| Crystal | Space group | System | Method | Remark | Result |
|---|---|---|---|---|---|
| NbTi3O8 | Pmm2 | F substituting for O (site 2 of 6), 1 in 16 | HSE06 | - | density of states N(E) averaged over approximately E_F ± 0.4 eV 0.319 states/eV per atom |
| Mn3FeIr12 | Im-3m | - | SevenNet-0 (machine-learned potential) | - | volume 13.9 Å³ per atom |
| trigonal Zn3CdSe2Te2 | P3m1 | - | HSE06 | - | volume 27.5 Å³ per atom |
| Zn4Ge4Te3Se | P3m1 | - | LDA | doubtful: the cell and its end members may not have kept one structure | formation energy referenced to the P3m1 phases of ZnGeTe and ZnGeSe 9.046 meV/atom |
| (001)-oriented AlLuO3 perovskite surface | - | d_slab = 5.1 Å | r²SCAN | - | electron affinity 2.03 eV |
| Ni6AuIn4Bi | P-6m2 | Sn substituting for In (site 2 of 3), 1 in 12 | GGA-PBEsol | - | density of states N(E) averaged over approximately E_F ± 0.4 eV 0.555 states/eV per atom |
| tetragonal Sn2Mo | I4/mcm | - | HSE06 | - | density of states N(E) averaged over approximately E_F ± 0.4 eV 0.288 states/eV per atom |
| (110)-oriented tetragonal Cu5Mo surface | P4/mmm | d_slab = 9.0 Å | HSE12s | doubtful | density of states N(E) averaged over approximately E_F ± 0.2 eV 0.359 states/eV per atom |